Within r2SCAN, Mg on Al's site in GaAl3P4 in P-43m (an ordered alloy) (remark: this charge state isn't settled) is found to have a distance from the Mg atom to its nearest neighbour, P (charge 0) of 2.46 Å and a displacement of the Mg atom from the lattice site (charge 0) of 0.02 Å.